{"compound": "orthorhombic Fr3KBr3Cl", "space_group": "Amm2", "method": "GGA-PBEsol", "mean electronic dielectric constant ε∞": 2.698, "zero-frequency electronic refractive index (directional average)": 1.643}
{"compound": "rhombohedral LiVSe2", "space_group": "R3m", "method": "GGA-PBEsol", "remark": "doubtful", "mean electronic dielectric constant ε∞": 16.68, "zero-frequency electronic refractive index (directional average)": 4.084}
{"compound": "CsKSnF6", "space_group": "P3m1", "method": "GGA-PBEsol", "mean electronic dielectric constant ε∞": 2.222, "zero-frequency electronic refractive index (directional average)": 1.491, "Δn (ne − no)": -0.015}
{"compound": "Rb2CaZn2S4", "space_group": "C2/m", "method": "GGA-PBEsol", "mean electronic dielectric constant ε∞": 4.574, "zero-frequency electronic refractive index (directional average)": 2.139}
{"compound": "orthorhombic barium zirconate", "space_group": "Imma", "measured": "BaZrO3 (Pm-3m): electronic permittivity 4", "method": "GGA-PBEsol", "mean electronic dielectric constant ε∞": 4.941, "zero-frequency electronic refractive index (directional average)": 2.223}
{"compound": "triclinic ordered MgAs1.75P0.25", "space_group": "P1", "method": "GGA-PBEsol", "mean electronic dielectric constant ε∞": 9.158, "zero-frequency electronic refractive index (directional average)": 3.026}
{"compound": "triclinic Mg5Zn7Ge6O24", "space_group": "P1", "method": "GGA-PBEsol", "mean electronic dielectric constant ε∞": 3.258, "zero-frequency electronic refractive index (directional average)": 1.805}
{"compound": "orthorhombic Li3PS2O2", "space_group": "Fmm2", "method": "GGA-PBEsol", "mean electronic dielectric constant ε∞": 3.700, "zero-frequency electronic refractive index (directional average)": 1.924}
{"compound": "tetragonal Cs2CaCl2I2", "space_group": "I4/mmm", "method": "GAM", "mean electronic dielectric constant ε∞": 2.899, "zero-frequency electronic refractive index (directional average)": 1.702, "Δn (ne − no)": 0.023}
{"compound": "monoclinic Mg2Al3GaO8", "space_group": "Cm", "method": "r2SCAN meta-GGA", "mean electronic dielectric constant ε∞": 3.090, "zero-frequency electronic refractive index (directional average)": 1.758}
{"compound": "cubic Ta4Pt4AlIn3", "space_group": "P-43m", "method": "GGA-PBEsol", "remark": "doubtful", "mean electronic dielectric constant ε∞": 21.80, "zero-frequency electronic refractive index (directional average)": 4.669}
{"compound": "monoclinic Lu4S5O3", "space_group": "Cm", "method": "r²SCAN+D4", "mean electronic dielectric constant ε∞": 5.433, "zero-frequency electronic refractive index (directional average)": 2.331}
{"compound": "cubic Ba2MgSeO6", "space_group": "Fm-3m", "method": "DFT-LDA", "remark": "doubtful", "mean electronic dielectric constant ε∞": 4.372, "zero-frequency electronic refractive index (directional average)": 2.091}
{"compound": "cubic SrCaY4O8", "space_group": "F-43m", "method": "GGA-PBEsol", "mean electronic dielectric constant ε∞": 3.786, "zero-frequency electronic refractive index (directional average)": 1.946, "Δn (ne − no)": 0.000}
{"compound": "monoclinic Ca2NbN3", "space_group": "C2/c", "method": "GGA-PBEsol", "mean electronic dielectric constant ε∞": 6.904, "zero-frequency electronic refractive index (directional average)": 2.627}
{"compound": "YNbO4", "space_group": "P2/c", "method": "EV93", "mean electronic dielectric constant ε∞": 4.784, "zero-frequency electronic refractive index (directional average)": 2.187}